crystal	space group	case	method	remark	result
Ba2N3P	P-1, No. 2	(001) surface plane, 18.8 Å thick layer	HSE06	-	CBM depth below vacuum 0.91 eV
ZrNi5B2	Immm	-	PBEsol	-	N(E) within ~0.2 eV of E_F 0.428 states/eV per atom; polycrystalline shear modulus in the Voigt-Reuss-Hill approximation 117.1 GPa; aggregate Young's modulus Y (VRH) 302.4 GPa; Poisson's ratio from the Hill-averaged bulk and shear moduli 0.291; polycrystalline longitudinal sound velocity 6.979 km/s; polycrystalline transverse sound velocity 3.786 km/s
HOSeY	P21/m, No. 11	(100) surface plane, 10.3 Å thick layer	HISS	-	calculated bandgap 3.61 eV
Al3Ni4Zn	P4/mmm, No. 123	(110) surface plane, 4.0 Å thick layer	HSE12	-	calculated bandgap 0.00 eV
CaTiF6	C2/m	(100) surface, 4.1 Å film	r2SCAN+rVV10	-	CBM depth below vacuum 4.32 eV
CuSScSe	C2/m, No. 12	-	r²SCAN	-	volume 19.6 Å³ per atom
PoY	Fm-3m, No. 225	(001) surface plane, 12.5 Å thick layer	HSE06	doubtful: it includes the strain energy of another functional's geometry	surface energy per unit area 0.05 J m-2
BaF8Sn2V	P-1, No. 2	(010) surface plane, 11.0 Å thick layer	HISS	-	CBM depth below vacuum 2.01 eV
BiNa2SbTe4	P2/m, No. 10	Ti at the Sb position, 1-in-4 replacement	HSE06	-	calculated widest gap in the density of states around E_F 1.452 eV; calculated energy gap between occupied and unoccupied states 1.452 eV; net magnetic moment of the simulation cell (spin only) 1 μ_B; maximum local spin moment 1.000 μ_B
Ru4Zn2SnGe	P4/mmm	neutral Zn-on-Ge antisite, 32-atom cell, from the pure elements	PET-OMAD-S (machine-learned potential)	-	formation enthalpy 1.35 eV
CGeY3	Cmcm, No. 63	(100) surface plane, 7.4 Å thick layer	r²SCAN	doubtful: the cells may differ in a second way, such as a distortion that only some of them made, so their differences needn't come from the stated change	surface energy per unit area 1.24 J m-2
HgZn2S2Se	P3m1	Al substituting for Hg, 1 in 4	r²SCAN	-	cell length a 3.975 Å; unit-cell parameter c 9.842 Å; doped-site bond distance d_avg, averaged over the 4 nearest neighbours 2.278 Å; ΔV_atom/V_atom -0.946 %
N3NbTaV	P3m1, No. 156	-	r²SCAN	-	589 nm reflectivity 45.96 %; refractive index at a wavelength of 589 nm 4.419; refractive index at a wavelength of 193 nm 2.484
ThCrS3	Pnma	(001) surface, 5.8 Å film	SevenNet-0 (machine-learned potential)	not the ground state	surface energy per unit area 0.44 J m-2
Ga3LaNi	I4mm, No. 107	Y at the La position, 1-in-5 replacement	r²SCAN	-	energy of substitution 0.20 eV
In7GaSe6S2	P3m1	Cd substituting for In (site 2 of 7), 1 in 21	LDA	doubtful	net magnetic moment of the simulation cell (spin only) 0.000 μ_B; maximum local spin moment 0.000 μ_B
Cu2InGaTe4	I-42m	Ge substituting for Ga, 1 in 4	PBEsol	-	energy of substitution 1.09 eV
Zr2Rh2In	P4/mbm	-	HSE06	-	N(E) within ~0.2 eV of E_F 0.478 states/eV per atom
CoRu2Si3Ti3	Amm2, No. 38	-	SevenNet-0 (machine-learned potential)	-	Debye temperature from elastic constants 345.4 K
PtIn2	Fm-3m	Ru substituting for Pt, 1 in 8	LDA	doubtful: it includes the strain energy of another functional's geometry	energy of substitution 1.86 eV
CuIrS2	R-3m, No. 166	(11-20) surface plane, 3.6 Å thick layer	HSE12s	-	calculated bandgap 0.00 eV
Al3Ga2P4Sb	Cm, No. 8	-	PBEsol	-	directionally averaged hole effective mass (harmonic mean) 0.299 m0; energy relative to the composition-weighted average of Ga2Al3Sb5 and Ga2Al3P5 in their Cm forms 18.32 meV per atom
Ge6SbSi9	P1, No. 1	two dopants in close proximity	TM	doubtful: it includes the strain energy of another functional's geometry	pair interaction energy E_int (negative values indicate attraction) 0.321 eV
SnTe2Y3	C2/m, No. 12	Bi at the Y position (site 2 of 2), 1-in-15 replacement	r²SCAN	-	energy of substitution 2.83 eV